| formula | space group | theory | V/N [Å³ per atom] |
|---|---|---|---|
| SrAcScO4 | I4mm, no. 107 | DFT-r2SCAN | 15 |
| C9H13AgBr2N4S | P-1, no. 2 | r2SCAN+rVV10 | 12 |